At the RPBE//rev-vdW-DF2 level, adsorbed Al(CH<sub>3</sub>)<sub>2</sub>ClI → adsorbed Al(CH<sub>3</sub>)<sub>2</sub>I + adsorbed Cl on θ-CuAl<sub>2</sub>(101) with Al/Cu termination (remark: this method puts whole depositions too far uphill; an adsorbate has partly split) shows a reaction energy (each species adsorbed separately) of -0.09 eV.
At the r2SCAN+rVV10//rev-vdW-DF2 level, the loss of one H atom from adsorbed CH<sub>3</sub>OH to the Mo(110) surface, leaving CH<sub>2</sub>OH* and H*, at a (CH<sub>3</sub>)<sub>3</sub>CN precoverage of 2.9 per nm² (supercell area of 1.75 nm²) (remark: not checked against measurements) shows a reaction energy (each species adsorbed separately) of -0.86 eV.
At the optB88-vdW//rev-vdW-DF2 level, surface AlH(CH<sub>3</sub>)<sub>2</sub> splitting into AlH(CH<sub>3</sub>) and CH<sub>3</sub>, all adsorbed, on Al/Ni-terminated NiAl(110) precovered with 2.4 acac per nm² (1.64 nm² cell, acac: acetylacetonate) (remark: this method puts whole depositions too far uphill; an adsorbed state may be short-lived) shows a reaction energy (each species adsorbed separately) of -0.27 eV.
According to RPBE//rev-vdW-DF2, the formation of CHOH* and O* from HCOOH* on the Rh(111) slab with EtCp preadsorbed at a surface density of 1.9 nm⁻² (supercell area of 1.57 nm²) (remark: not checked against measurements) has a reaction energy (each species adsorbed separately) of -0.13 eV.